Computed values

| formula | space group | case | functional | surface formation energy [J/m2] |
|---|---|---|---|---|
| A15 V3Sb | Pm-3n | (211) surface | DFT (PBEsol) | 2.30 |
| trigonal V₄Au₂C₂N (0001) | P3̄m1, No. 164 | - | r2SCAN meta-GGA | 0.94 |